DFT results

rock-salt SiC (Fm-3m) by LAK (remark: doubtful: it includes the strain energy of another functional's geometry) => relative energy vs. the R3m polymorph 915.4 meV/atom